| Formula | System | Theory | Remark | Quadrupole coupling C_Q of ¹⁷O [MHz] |
|---|---|---|---|---|
| amorphous gallium zinc oxide with an atomic Ga:Zn ratio of 2:1 | O atom (bonded to 3 Ga and 1 Zn; 3.23 Å from the defect) at an O vacancy (charge 0; the missing O was bonded to 2 Ga and 1 Zn; nearest metals Ga at 1.5 Å, Ga at 1.5 Å, Zn at 2.3 Å, Ga at 2.9 Å and Ga at 3.3 Å) | LAK on r2SCAN geometries | such values missed their lab check; a learned potential made the glass | 3.33 |
| amorphous indium zinc oxide with an atomic In:Zn ratio of 5:1 | O atom (bonded to 3 In; 3.91 Å from the defect) (the lower in coupling of 2 such) at interstitial H (charge -1; as a hydroxyl; nearest metals In at 2.5 Å, In at 2.6 Å, In at 2.6 Å, In at 2.8 Å and In at 2.9 Å) | HSE06 on r2SCAN geometries | such values missed their lab check; a learned potential made the glass; it may ionize in a larger cell; metals trap two of the electrons, and in HSE06 such forms are almost never as stable as charge +1 | 5.19 |